Relaxed structures from a DFT study of CH3CH2I adsorbed on Rh(111) precovered with 6.0 Cl per nm²

They can include metastable forms and reference structures, such as a clean host or a free molecule. Learned potentials proposed many of the starting structures, and made any amorphous part.

A slab (C2Cl6H5IRh64), relaxed in rev-vdW-DF2 with the first 32 atoms held:
78
Lattice="10.7803 0 0 -5.3901 9.336 0 0 0 25" pbc="T T F"
Rh 0 1.556 6
Rh 2.695 1.556 6
Rh 5.39 1.556 6
Rh 8.085 1.556 6
Rh -1.347 3.89 6
Rh 1.347 3.89 6
Rh 4.043 3.89 6
Rh 6.738 3.89 6
Rh -2.695 6.224 6
Rh 0 6.224 6
Rh 2.695 6.224 6
Rh 5.39 6.224 6
Rh -4.043 8.558 6
Rh -1.348 8.558 6
Rh 1.348 8.558 6
Rh 4.043 8.558 6
Rh 1.347 0.778 8.2
Rh 4.043 0.778 8.2
Rh 6.738 0.778 8.2
Rh 9.433 0.778 8.2
Rh 0 3.112 8.2
Rh 2.695 3.112 8.2
Rh 5.39 3.112 8.2
Rh 8.085 3.112 8.2
Rh -1.347 5.446 8.2
Rh 1.347 5.446 8.2
Rh 4.043 5.446 8.2
Rh 6.738 5.446 8.2
Rh -2.695 7.78 8.2
Rh 0 7.78 8.2
Rh 2.695 7.78 8.2
Rh 5.39 7.78 8.2
Rh 2.68 0.021 10.374
Rh 1.328 2.331 10.375
Rh 4.047 2.327 10.362
Rh 6.74 2.348 10.372
Rh 9.416 2.335 10.423
Rh -2.69 4.669 10.361
Rh 0.013 4.66 10.371
Rh 2.689 4.682 10.369
Rh 5.374 4.664 10.366
Rh -4.042 7.006 10.361
Rh -1.361 6.997 10.38
Rh 1.335 7.014 10.4
Rh 4.051 7.001 10.372
Rh -0.01 9.323 10.37
Rh 2.7 9.335 10.363
Rh 5.38 9.329 10.425
Rh 2.693 1.561 12.522
Rh 5.376 1.568 12.512
Rh 1.349 3.901 12.524
Rh 4.055 3.894 12.516
Rh 6.734 3.874 12.535
Rh -2.698 6.222 12.503
Rh 2.698 6.232 12.547
Rh 5.381 6.215 12.524
Rh 1.306 8.541 12.527
Rh -0.035 1.546 12.631
Rh 8.087 1.578 12.551
Rh -1.322 3.888 12.571
Rh 0.009 6.222 12.554
Rh 4.059 8.526 12.569
Rh -4.036 8.58 12.573
Rh -1.359 8.571 12.554
Cl 6.617 0.831 14.42
Cl 2.815 3.175 14.425
Cl 6.574 5.299 14.447
Cl -0.642 5.146 14.562
Cl 3.291 7.315 14.572
Cl -2.635 8.484 14.563
I -0.066 1.19 15.264
H 8.471 2.658 15.445
C 9.15 2.391 16.262
H -1.086 3.275 16.607
H 8.03 0.675 16.985
C 8.511 1.585 17.366
H 7.733 2.205 17.842
H 9.236 1.302 18.142

A slab (C2Cl6H5IRh64), relaxed in rev-vdW-DF2 with the first 32 atoms held:
78
Lattice="10.7803 0 0 -5.3901 9.336 0 0 0 25" pbc="T T F"
Rh 0 1.556 6
Rh 2.695 1.556 6
Rh 5.39 1.556 6
Rh 8.085 1.556 6
Rh -1.347 3.89 6
Rh 1.347 3.89 6
Rh 4.043 3.89 6
Rh 6.738 3.89 6
Rh -2.695 6.224 6
Rh 0 6.224 6
Rh 2.695 6.224 6
Rh 5.39 6.224 6
Rh -4.043 8.558 6
Rh -1.348 8.558 6
Rh 1.348 8.558 6
Rh 4.043 8.558 6
Rh 1.347 0.778 8.2
Rh 4.043 0.778 8.2
Rh 6.738 0.778 8.2
Rh 9.433 0.778 8.2
Rh 0 3.112 8.2
Rh 2.695 3.112 8.2
Rh 5.39 3.112 8.2
Rh 8.085 3.112 8.2
Rh -1.347 5.446 8.2
Rh 1.347 5.446 8.2
Rh 4.043 5.446 8.2
Rh 6.738 5.446 8.2
Rh -2.695 7.78 8.2
Rh 0 7.78 8.2
Rh 2.695 7.78 8.2
Rh 5.39 7.78 8.2
Rh 2.689 0.019 10.375
Rh 8.087 0.007 10.364
Rh 1.33 2.325 10.376
Rh 4.05 2.325 10.367
Rh 6.74 2.347 10.374
Rh 9.417 2.333 10.427
Rh -2.692 4.669 10.362
Rh 0.01 4.654 10.369
Rh 2.69 4.678 10.364
Rh 5.374 4.663 10.366
Rh -4.042 7.007 10.36
Rh -1.362 6.998 10.377
Rh 1.332 7.004 10.374
Rh 4.052 7.002 10.372
Rh 0.002 9.32 10.396
Rh 5.382 9.325 10.421
Rh 2.701 1.556 12.524
Rh 5.396 1.557 12.535
Rh 1.348 3.892 12.523
Rh 4.048 3.903 12.516
Rh 6.726 3.889 12.526
Rh -2.701 6.229 12.503
Rh 0 6.217 12.543
Rh 2.694 6.207 12.521
Rh 5.374 6.226 12.534
Rh 1.314 8.532 12.53
Rh -0.033 1.55 12.628
Rh 8.066 1.591 12.58
Rh -1.321 3.891 12.569
Rh -4.039 8.579 12.576
Rh -1.346 8.576 12.561
Rh 4.062 8.551 12.55
Cl 2.796 3.181 14.425
Cl 2.694 7.638 14.43
Cl 6.506 5.344 14.453
Cl 6.614 1.482 14.565
Cl -0.676 5.163 14.556
Cl -2.621 8.472 14.56
I -0.067 1.084 15.244
H 8.682 2.816 15.607
C 9.368 2.433 16.37
H -0.74 3.224 16.716
H 8.07 0.846 17.086
C 8.691 1.662 17.477
H 8.032 2.354 18.029
H 9.413 1.246 18.194

A slab (C2Cl6H5IRh64), relaxed in rev-vdW-DF2 with the first 32 atoms held:
78
Lattice="10.7803 0 0 -5.3901 9.336 0 0 0 25" pbc="T T F"
Rh 0 1.556 6
Rh 2.695 1.556 6
Rh 5.39 1.556 6
Rh 8.085 1.556 6
Rh -1.347 3.89 6
Rh 1.347 3.89 6
Rh 4.043 3.89 6
Rh 6.738 3.89 6
Rh -2.695 6.224 6
Rh 0 6.224 6
Rh 2.695 6.224 6
Rh 5.39 6.224 6
Rh -4.043 8.558 6
Rh -1.348 8.558 6
Rh 1.348 8.558 6
Rh 4.043 8.558 6
Rh 1.347 0.778 8.2
Rh 4.043 0.778 8.2
Rh 6.738 0.778 8.2
Rh 9.433 0.778 8.2
Rh 0 3.112 8.2
Rh 2.695 3.112 8.2
Rh 5.39 3.112 8.2
Rh 8.085 3.112 8.2
Rh -1.347 5.446 8.2
Rh 1.347 5.446 8.2
Rh 4.043 5.446 8.2
Rh 6.738 5.446 8.2
Rh -2.695 7.78 8.2
Rh 0 7.78 8.2
Rh 2.695 7.78 8.2
Rh 5.39 7.78 8.2
Rh 5.392 0.02 10.374
Rh 8.082 0.003 10.412
Rh -1.338 2.325 10.367
Rh 1.345 2.348 10.364
Rh 4.03 2.333 10.367
Rh 6.737 2.335 10.359
Rh -0.018 4.671 10.368
Rh 2.704 4.667 10.369
Rh 5.407 4.677 10.398
Rh 8.075 4.68 10.376
Rh -4.042 7.016 10.406
Rh -1.339 7 10.398
Rh 1.344 7.009 10.36
Rh 4.027 6.996 10.373
Rh -2.687 9.324 10.374
Rh 5.383 9.329 10.361
Rh 8.101 1.528 12.536
Rh -0.009 1.562 12.526
Rh 2.69 1.573 12.518
Rh 5.364 1.579 12.547
Rh -1.344 3.889 12.529
Rh 1.334 3.878 12.524
Rh 4.041 3.885 12.546
Rh 6.739 3.921 12.526
Rh -0.025 6.205 12.522
Rh 2.697 6.216 12.522
Rh -4.028 8.552 12.53
Rh -2.714 6.238 12.631
Rh 5.366 6.23 12.582
Rh 4.009 8.55 12.558
Rh -1.326 8.568 12.563
Rh 1.34 8.594 12.563
Cl 1.321 0.847 14.415
Cl 8.254 2.969 14.438
Cl 1.286 5.319 14.432
Cl 4.666 2.835 14.574
Cl 4.494 7.327 14.558
Cl 0.055 8.662 14.573
I -2.538 6.545 15.269
H 6.244 4.769 15.536
C 6.671 5.404 16.318
H 5.957 6.183 16.605
H 8.003 3.908 17.166
C 7.251 4.642 17.485
H 6.432 4.091 17.978
H 7.701 5.31 18.232

A slab (C2Cl6H5IRh64), relaxed in rev-vdW-DF2 with the first 32 atoms held:
78
Lattice="10.7803 0 0 -5.3901 9.336 0 0 0 25" pbc="T T F"
Rh 0 1.556 6
Rh 2.695 1.556 6
Rh 5.39 1.556 6
Rh 8.085 1.556 6
Rh -1.347 3.89 6
Rh 1.347 3.89 6
Rh 4.043 3.89 6
Rh 6.738 3.89 6
Rh -2.695 6.224 6
Rh 0 6.224 6
Rh 2.695 6.224 6
Rh 5.39 6.224 6
Rh -4.043 8.558 6
Rh -1.348 8.558 6
Rh 1.348 8.558 6
Rh 4.043 8.558 6
Rh 1.347 0.778 8.2
Rh 4.043 0.778 8.2
Rh 6.738 0.778 8.2
Rh 9.433 0.778 8.2
Rh 0 3.112 8.2
Rh 2.695 3.112 8.2
Rh 5.39 3.112 8.2
Rh 8.085 3.112 8.2
Rh -1.347 5.446 8.2
Rh 1.347 5.446 8.2
Rh 4.043 5.446 8.2
Rh 6.738 5.446 8.2
Rh -2.695 7.78 8.2
Rh 0 7.78 8.2
Rh 2.695 7.78 8.2
Rh 5.39 7.78 8.2
Rh 6.739 2.332 10.347
Rh 2.698 0.015 10.375
Rh 5.38 -0.001 10.416
Rh -1.352 2.346 10.376
Rh 1.328 2.33 10.366
Rh 4.041 2.338 10.365
Rh 0.008 4.666 10.377
Rh 2.693 4.671 10.368
Rh 5.377 4.668 10.373
Rh 8.075 4.678 10.405
Rh -1.342 7.002 10.363
Rh 1.341 6.998 10.419
Rh 4.027 7.02 10.371
Rh 6.727 6.99 10.374
Rh -5.386 9.328 10.376
Rh 2.678 9.331 10.372
Rh 2.686 1.547 12.539
Rh 8.08 1.567 12.487
Rh 1.335 3.871 12.537
Rh 4.04 3.891 12.501
Rh -2.73 6.205 12.53
Rh -4.047 8.559 12.528
Rh -1.333 8.584 12.549
Rh 5.411 1.549 12.551
Rh -0.022 1.558 12.554
Rh -1.351 3.885 12.566
Rh 6.755 3.882 12.554
Rh 0.023 6.193 12.567
Rh 5.383 6.235 12.555
Rh 2.695 6.25 12.565
Rh 1.331 8.556 12.592
Rh 4.027 8.579 12.551
Cl -2.73 7.838 14.418
Cl 2.402 2.896 14.483
Cl 5.904 2.855 14.525
Cl 4.068 5.996 14.525
Cl -0.733 5.001 14.575
I 10.315 0.369 14.9
Cl 1.099 8.433 14.879
H 7.889 1.411 15.396
C 8.783 1.539 16.014
H 9.174 2.562 15.954
C 8.641 0.98 17.406
H 2.903 9.274 17.388
H 7.878 1.575 17.935
H 9.574 1.043 17.984
